First-principles data

At the LDA level, ordered CuIn$_{0.5}$Al$_{0.5}$O$_{2}$ [#10] shows a bulk modulus of 170 GPa.